Calculated properties

| formula | case | functional | remark | permittivity between fields of ±1 MV/cm (normal to the film) | polarization induced by 1 MV/cm (normal to the film) [μC/cm²] | energy density stored at 1 MV/cm (normal to the film) [J/cm³] |
|---|---|---|---|---|---|---|
| perovskite CaHfO3 | (001) film at +3% biaxial strain, space group P21/m, pseudocubic axes a ≤ b, single domain at 0 K and fixed strain | r2SCAN+rVV10 with PBEsol's Born charges and ε∞ | not checked against measurements | 21.5 | 1.81 | 0.91 |